Simulation summary

SiH4 adsorbed on Ir(111) precovered with 7.8 F per nm², 1.03 nm² cell / rev-vdW-DF2 (remark: an adsorbed state may be short-lived; only a state on top of the layer, and a chemisorbed one may have been missed; it may split as it lands) / intra-adsorbate Si–H bond length 1.49 Å